According to r²SCAN+rVV10, monoclinic Al2S6SiSr in C2/c, No. 15 has a mean Bader basin volume V_Bader of Sr of 20.2 Å^3, a mean Bader basin volume V_Bader of Al of 5.2 Å^3, a mean Bader basin volume V_Bader of Si of 6.0 Å^3 and a mean Bader basin volume V_Bader of S of 34.7 Å^3.

At the r2SCAN meta-GGA level, orthorhombic Cu2S3Si in Cmc21, No. 36 shows a mean Bader basin volume V_Bader of Cu of 13.4 Å^3, a mean Bader basin volume V_Bader of Si of 6.4 Å^3 and a mean Bader basin volume V_Bader of S of 23.8 Å^3.

At the r²SCAN+rVV10 level, monoclinic AuCs3Se in P21/m, No. 11 shows a mean Bader basin volume V_Bader of Cs of 39.8 Å^3, a mean Bader basin volume V_Bader of Au of 37.4 Å^3 and a mean Bader basin volume V_Bader of Se of 47.9 Å^3.

At the r2SCAN meta-GGA level, Sc2Ni4P3 in P-62m shows a mean Bader basin volume V_Bader of Sc of 10.1 Å^3, a mean Bader basin volume V_Bader of Ni of 11.8 Å^3 and a mean Bader basin volume V_Bader of P of 16.4 Å^3.

According to r2SCAN meta-GGA, orthorhombic BiNi5Y12 in Immm, No. 71 has a mean Bader basin volume V_Bader of Y of 22.0 Å^3, a mean Bader basin volume V_Bader of Ni of 28.6 Å^3 and a mean Bader basin volume V_Bader of Bi of 47.5 Å^3.

At the r2SCAN meta-GGA level, tetragonal Rh2Zn3 in P4/m, No. 83 shows a mean Bader basin volume V_Bader of Rh of 16.6 Å^3 and a mean Bader basin volume V_Bader of Zn of 11.4 Å^3.

At the r²SCAN+U level, orthorhombic F4ORaV in Fdd2, No. 43 shows a mean Bader basin volume V_Bader of Ra of 27.1 Å^3, a mean Bader basin volume V_Bader of V of 7.1 Å^3, a mean Bader basin volume V_Bader of O of 15.6 Å^3 and a mean Bader basin volume V_Bader of F of 13.9 Å^3.

At the r²SCAN+rVV10 level, Ba6RhAs2Br3 in C2/m shows a mean Bader basin volume V_Bader of Ba of 29.9 Å^3, a mean Bader basin volume V_Bader of Rh of 39.0 Å^3, a mean Bader basin volume V_Bader of As of 45.5 Å^3 and a mean Bader basin volume V_Bader of Br of 43.6 Å^3.

At the r2SCAN meta-GGA level, hexagonal La4Si5Zn3 in P-6m2, No. 187 shows a mean Bader basin volume V_Bader of La of 23.1 Å^3, a mean Bader basin volume V_Bader of Zn of 18.9 Å^3 and a mean Bader basin volume V_Bader of Si of 23.6 Å^3.

According to r²SCAN+rVV10, orthorhombic Br8OPa2 in Immm, No. 71 has a mean Bader basin volume V_Bader of Pa of 18.7 Å^3, a mean Bader basin volume V_Bader of O of 15.8 Å^3 and a mean Bader basin volume V_Bader of Br of 39.4 Å^3.

According to r²SCAN+rVV10, rhombohedral Br6GeNa2Pb in R3, No. 146 has a mean Bader basin volume V_Bader of Na of 9.5 Å^3, a mean Bader basin volume V_Bader of Pb of 25.5 Å^3, a mean Bader basin volume V_Bader of Ge of 18.0 Å^3 and a mean Bader basin volume V_Bader of Br of 40.1 Å^3.

According to r2SCAN meta-GGA, TaW6Mo5 in Immm has a mean Bader basin volume V_Bader of Ta of 14.2 Å^3, a mean Bader basin volume V_Bader of W of 16.9 Å^3 and a mean Bader basin volume V_Bader of Mo of 15.1 Å^3.

At the r2SCAN meta-GGA level, rhombohedral IrNa4Rh3Se8 in R-3m, No. 166 shows a mean Bader basin volume V_Bader of Na of 9.6 Å^3, a mean Bader basin volume V_Bader of Rh of 15.9 Å^3, a mean Bader basin volume V_Bader of Ir of 17.9 Å^3 and a mean Bader basin volume V_Bader of Se of 27.8 Å^3.

At the r2SCAN meta-GGA level, monoclinic Be2F5Tl in C2/c, No. 15 shows a mean Bader basin volume V_Bader of Tl of 31.0 Å^3, a mean Bader basin volume V_Bader of Be of 1.3 Å^3 and a mean Bader basin volume V_Bader of F of 15.8 Å^3.

According to r2SCAN meta-GGA, KNa2H3 in P-3m1 has a mean Bader basin volume V_Bader of K of 21.4 Å^3, a mean Bader basin volume V_Bader of Na of 10.4 Å^3 and a mean Bader basin volume V_Bader of H of 18.8 Å^3.

According to r2SCAN meta-GGA, monoclinic K2O7Rb2V2 in C2/m, No. 12 has a mean Bader basin volume V_Bader of Rb of 25.1 Å^3, a mean Bader basin volume V_Bader of K of 21.3 Å^3, a mean Bader basin volume V_Bader of V of 7.7 Å^3 and a mean Bader basin volume V_Bader of O of 19.0 Å^3.

At the r2SCAN meta-GGA level, orthorhombic BaF11Y3 in Pmma, No. 51 shows a mean Bader basin volume V_Bader of Ba of 25.8 Å^3, a mean Bader basin volume V_Bader of Y of 12.6 Å^3 and a mean Bader basin volume V_Bader of F of 18.3 Å^3.

According to r²SCAN+rVV10, trigonal GaSe3Si in P-31m, No. 162 has a mean Bader basin volume V_Bader of Ga of 12.7 Å^3, a mean Bader basin volume V_Bader of Si of 10.4 Å^3 and a mean Bader basin volume V_Bader of Se of 30.7 Å^3.

According to r²SCAN+rVV10, trigonal FMoTe3Ti in P3m1, No. 156 has a mean Bader basin volume V_Bader of Ti of 12.3 Å^3, a mean Bader basin volume V_Bader of Mo of 15.8 Å^3, a mean Bader basin volume V_Bader of Te of 30.6 Å^3 and a mean Bader basin volume V_Bader of F of 14.9 Å^3.

According to r²SCAN+U, monoclinic C2Na5Ni2O14P2 in Pm, No. 6 has a mean Bader basin volume V_Bader of Na of 8.3 Å^3, a mean Bader basin volume V_Bader of Ni of 8.8 Å^3, a mean Bader basin volume V_Bader of C of 3.4 Å^3, a mean Bader basin volume V_Bader of P of 2.8 Å^3 and a mean Bader basin volume V_Bader of O of 15.5 Å^3.

According to r²SCAN+rVV10, rhombohedral Bi2MgTe4 in R-3m, No. 166 has a mean Bader basin volume V_Bader of Bi of 26.7 Å^3, a mean Bader basin volume V_Bader of Mg of 7.0 Å^3 and a mean Bader basin volume V_Bader of Te of 42.6 Å^3.

According to r²SCAN+rVV10, Ra3ThTe7 in Imm2 has a mean Bader basin volume V_Bader of Ra of 33.1 Å^3, a mean Bader basin volume V_Bader of Th of 23.3 Å^3 and a mean Bader basin volume V_Bader of Te of 45.4 Å^3.

At the r2SCAN meta-GGA level, orthorhombic Pd14PtTe in Amm2, No. 38 shows a mean Bader basin volume V_Bader of Pd of 15.1 Å^3, a mean Bader basin volume V_Bader of Pt of 17.1 Å^3 and a mean Bader basin volume V_Bader of Te of 17.1 Å^3.

At the r2SCAN meta-GGA level, rhombohedral CSc8Se3Te3 in R-3m, No. 166 shows a mean Bader basin volume V_Bader of Sc of 13.1 Å^3, a mean Bader basin volume V_Bader of C of 19.9 Å^3, a mean Bader basin volume V_Bader of Te of 41.7 Å^3 and a mean Bader basin volume V_Bader of Se of 33.4 Å^3.